Simulation summary

Mg2Zn3Se4Te [R3m], -3.6% uniaxial strain along [1-100] by GGA-PBEsol → energy relative to the unstrained structure 6.029 meV/atom, axial stress under uniaxial loading (tensile positive) -2.077 GPa
4H-SiC, +1.5% shear deformation between [0001] and [1-100] by DFT-LDA → energy relative to the unstrained structure 1.154 meV/atom, τ_shear 2.416 GPa
ordered MgS0.8Te0.2 [I-4m2], +2.25% biaxial (001) strain at constant perpendicular cell length by DFT-LDA → energy relative to the unstrained structure 8.802 meV/atom, average in-plane stress (σ_xx + σ_yy)/2 (tensile > 0) 2.468 GPa
Zr3SeS5 [R3], +1% biaxial (0001) strain at constant perpendicular cell length by DFT-LDA → energy relative to the unstrained structure 2.293 meV/atom, average in-plane stress (σ_xx + σ_yy)/2 (tensile > 0) 1.671 GPa
Mg2H2O3 [P-3m1], -2% uniaxial strain along [11-20] by rVV10 → energy relative to the unstrained structure 2.201 meV/atom, axial stress under uniaxial loading (tensile positive) -3.835 GPa
chalcopyrite ZnSnAs2, uniaxial strain ∥ [001]: -2.4% by GGA-PBEsol → energy relative to the unstrained structure 2.511 meV/atom, axial stress under uniaxial loading (tensile positive) -1.336 GPa
cubic diamond (C), +2.4% strain along the [111] axis, no transverse cell relaxation by DFT-LDA → energy relative to the unstrained structure 11.58 meV/atom, axial stress under uniaxial loading (tensile positive) 27.82 GPa
Mg3BN3 [P4/mmm], uniaxial strain ∥ [110]: -2.4% by PET-OMat-S (machine-learned potential) → energy relative to the unstrained structure 2.646 meV/atom, axial stress under uniaxial loading (tensile positive) -3.332 GPa